Calculated properties

formula  space group  method  remark  net moment [μB/atom]
trigonal BaMg$_{2}$NiH$_{8}$  P$\bar{3}$m1  DFT-PBEsol  -  0.0
tetragonal Ir$_{2}$NbGa  I4/mmm  DFT-r2SCAN  -  0.0
LiBaNiGe  Cmcm  DFT-r2SCAN  -  0.0
LaBO3  Pnma  r2SCAN+rVV10  -  0.0
cubic Ba$_{2}$TiPoO$_{6}$  Fm$\bar{3}$m  DFT-HSE06  -  0.0
YIrGe  Pnma  DFT-r2SCAN  -  0.0
rhombohedral InGeTe  R$\bar{3}$m  r2SCAN+rVV10  -  0.0
Zr3MoC4  R-3m  DFT-r2SCAN  -  0.0
trigonal Li$_{2}$Ge  P$\bar{3}$m1  DFT-PBEsol  -  0.0
monoclinic (H$_{3}$O)LiSeO$_{4}$  Cc  DFT-r2SCAN  -  0.0
cubic Rh$_{2}$TlPb  Fm$\bar{3}$m  DFT-r2SCAN  the magnetic order is undecided  0.1
hexagonal NaPd$_{5}$  P6/mmm  DFT-PBEsol  -  0.0